Mg2PbCl6 in P-31m, No. 162, +3% biaxial strain in the (0001) plane, other dimensions held | HSE06 (remark: doubtful) | harmonic mean of the directional hole effective masses: 0.934 m0
YScCu2O4 in P-3m1, -1.2% biaxial strain in the (0001) plane | PBEsol (remark: doubtful) | harmonic mean of the directional hole effective masses: 1.730 m0
Pb2CdBeTe4 in P3m1, No. 156 | r2SCAN | harmonic mean of the directional hole effective masses: 0.551 m0
monoclinic Ba2BiTaO6 | GLLB-SC (remark: doubtful) | harmonic mean of the directional hole effective masses: 0.465 m0